DFT results

Formula, Theory, V-N distance (new bond in the first product) [Å], V-N Mayer bond order (new bond in the first product), Hirshfeld charge on the V in the first product [e], Si-Cl distance (new bond in the second product) [Å], Si-Cl Mayer bond order (new bond in the second product), Hirshfeld charge on the Si in the second product [e]
formation of V(N(CH₃)₂)Cl₃ and SiH₃Cl from VCl₄ and SiH₃N(CH₃)₂ by gas-phase ligand exchange, ωB97X-D3(BJ), 1.77, 1.28, 0.35, 2.05, 1.13, 0.34